PBEsol predicts that SnCd3STe3 in P3m1 (-1.6% biaxial strain in the (11-20) plane) has a volume of 32.4 Å3/atom. PET-OMAD-S+D3(BJ) (machine-learned potential) gives tetragonal Na₂HgGeS₄ in I-42m a volume of 24.0 Å3/atom.